When HfSn2S4 (Pbam) is calculated with r²SCAN+rVV10, the V/N is 26.2 Å³/atom.
When the thallium tungsten rhenium selenide TlW3Re3Se8 (R3, #146) is calculated with DFT-HSE06, the theoretical minimum direct band gap is 1.72 eV, the mass density is 9.93 g/cm3 and the energy above the convex hull of competing phases is 66 meV per atom.
We ran DFT-HSE06 on Ag3Ge5P6 (I-43m, #217) and found that its theoretical minimum direct band gap is 0.97 eV. Experiment gives it a band gap of 0.76 eV (single crystal, p-type).
We ran DD-r²SCANH with spin-orbit coupling on the barium aluminum niobium oxide Ba2AlNbO6 (Fm-3m, #225) and found that its theoretical band-gap energy is 5.28 eV.
When NaAlO2 (Pbca) is calculated with DFT-r2SCAN, the formation energy is -2.80 eV atom⁻¹. Experimentally, NaAlO2 (Pna21) has a formation enthalpy of -1136 kJ/mol (298 K).
We ran Boltzmann equation in r²SCAN+rVV10 on ScSbSe3 (R3m, #160) and found that its wave-like tunneling fraction of the lattice thermal conductivity at 300 K from the Boltzmann transport equation with r2SCAN is 3.80 %, its ratio of largest to smallest principal lattice thermal conductivity at 300 K from the phonon Boltzmann equation at the r²SCAN level is 2.91, its κ_lat along the lowest-conductivity axis (T = 300 K, r2SCAN+rVV10) is 1.35 W/m-K, its average frequency-normalised phonon broadening at 300 K from r2SCAN including dispersion interactions is 2.6 % and its mean κ_lat at T = 300 K obtained by solving the phonon Boltzmann equation with r2SCAN force constants is 3.07 W/m-K.
When YScO2S (P3m1) (temperature: 300, grain: 20) is calculated with DFT-r2SCAN, the max. principal κL (300 K, BTE, r2SCAN) is 10.06 W/m-K, the average lattice thermal conductivity κL at 300 K without isotope scattering (Boltzmann transport equation, r2SCAN) is 9.08 W/m-K, the proportion of heat-carrying phonon scattering due to four-phonon interactions in an r2SCAN BTE calculation at 300 K is 4.7 %, the thermal-conductivity-weighted median phonon mean free path at 300 K from r2SCAN BTE calculations is 25.8 nm, the κL along a at 300 K (BTE, r2SCAN) is 10.06 W/m-K and the b-axis lattice thermal conductivity at 300 K from the Boltzmann transport equation with r2SCAN is 10.06 W/m-K.
When the calcium palladium oxide Ca2PdO4 (Pbam, #55) is calculated with r²SCAN with the gap of HSE06, with independent particles, the film extinction coefficient at 193 nm is 1.98 and the film refractive index at 193 nm is 1.53.
When the lanthanum zirconium oxide La2Zr2O7 (Fd-3m, #227) is calculated with a learned potential, harmonic, on a structure that the potential relaxed and DFT didn't, the frequency of the softest zone-centre optic mode with a machine-learning interatomic potential (negative when imaginary) is 62 cm^-1, the ω_max(Γ) (MLIP, no LO-TO splitting) is 752 cm^-1, the lowest phonon frequency at cell-doubling wavevectors from a machine-learning potential (negative if imaginary) is 64 cm^-1, the imaginary soft-mode frequency from an ML potential (most negative value, 0 if none) is 0 cm^-1, the maximum phonon frequency (machine-learning potential) is 763 cm^-1 and the mean phonon frequency ⟨ω⟩ (MLIP) is 323 cm^-1.
When In2Ga3O6N (Imm2, #44) is calculated with DFT-r2SCAN, the κL along a at 300 K (BTE, r2SCAN) is 35.84 W/m-K, the b-axis lattice thermal conductivity at 300 K from the Boltzmann transport equation with r2SCAN is 6.77 W/m-K, the κL along c at 300 K (r2SCAN-BTE) is 16.02 W/m-K, the thermal-conductivity-weighted median phonon mean free path at 300 K from r2SCAN BTE calculations is 68.7 nm, the average lattice thermal conductivity κL at 300 K without isotope scattering (Boltzmann transport equation, r2SCAN) is 19.79 W/m-K and the proportion of heat-carrying phonon scattering due to four-phonon interactions in an r2SCAN BTE calculation at 300 K is 6.1 %.
When Tl2Hg3Cd3Sn2As2Se12 (C2) is calculated with r²SCAN+rVV10, the net spin moment is 0.00 μB per atom.
We ran DFT-r2SCAN on Sc2BC2 (I4/mmm, #139) and found that its intrinsic resistivity at 300 K is 20.2 μΩ·cm.
When the strontium calcium manganese oxide Sr2CaMn6O9 (Immm, #71) is calculated with r²SCAN+U, the formation energy is -2.32 eV atom⁻¹.
When ZnAlNOF6 (P3) is calculated with r²SCAN+D3, the net spin moment is 0.00 μB per atom.
We ran r²SCAN+rVV10 on Pt4Ge3Sb2Te3 (P-1, #2) and found that its formation energy is -0.49 eV atom⁻¹.
When Mo2SiSe2S4 (P3m1, #156) is calculated with optB86b-vdW, the formation energy is -0.74 eV atom⁻¹.
When ilmenite-type ZnSiO3 (R-3, #148) is calculated with DFT-r2SCAN, the static dielectric constant κ is 12.5.
When HgSn8 (Pmm2) is calculated with r²SCAN+rVV10, the V/N is 33.4 Å³/atom.
When Zr2Tc2C3 (C2/m) is calculated with DFT-PBEsol, the mass density is 7.87 g/cm3, the energy above the convex hull of competing phases is 3 meV per atom and the Fermi-level density of states is 0.28 per eV per atom.
When Zr3B4N (R-3m, #166) is calculated with DFT-r2SCAN, the bulk modulus K is 247 GPa.
When the (010) surface of Ti10CuGa2Sb5 (Cm) is calculated with r²SCAN+rVV10, the surface energy per unit area is 1.43 J/m².
We ran Boltzmann equation in r²SCAN on CdSbAs (Pna21) (temperature: 300) and found that its mean κ_lat at T = 300 K obtained by solving the phonon Boltzmann equation with r2SCAN force constants is 3.35 W/m-K, its lattice contribution to the thermal conductivity along the least conducting axis at 300 K, calculated by solving the BTE with the r²SCAN functional is 3.13 W/m-K, its ratio of largest to smallest principal lattice thermal conductivity at 300 K from the phonon Boltzmann equation at the r²SCAN level is 1.16, its mean relative phonon linewidth at 300 K (BTE, r2SCAN) is 1.78 % and its wave-like tunneling fraction of the lattice thermal conductivity at 300 K from the Boltzmann transport equation with r2SCAN is 1.79 %.
We ran r²SCAN+U on Li3UF6 (P21/m) (remark: the magnetic order is undecided) and found that its net spin moment is 0.30 μB per atom.
We ran PBEsol, Reuss's bound at 300 K on WOs3 (P63/mmc) and found that its PBEsol-calculated K_Reuss at 300 K is 392.2 GPa.